Computed values

Compound	Symmetry	Case	Functional	Calculated energy band gap [eV]
ScZr$_2$P (scandium zirconium phosphide)	#63	(001) facet, 12.5-Å-thick slab	GGA-PBEsol	0.00
Sr2TaO4	I4/mmm	(100) surface, 10.0 Å film	HSE	0.00
MnGe$_2$ (manganese germanide)	#140	-	r²SCAN+rVV10	0.00
Ba-Cu-Au-Zn compound Ba$_8$Cu$_5$AuZn$_2$	#42	-	AM05	0.00
GaAgP$_2$Se$_4$S$_2$	#5	-	rev-vdW-DF2	0.54
RbIrTe$_2$ (rubidium iridium telluride)	#166	(11$\bar{2}$0) facet, 8.2-Å-thick slab	HSE	0.84
GeSiCSn(100)	#25	12.6-Å-thick slab	HSE	0.00
Zn$_2$Hg$_2$SeTe$_3$(11$\bar{2}$0)	#156	6.6-Å-thick slab	HSEsol	2.09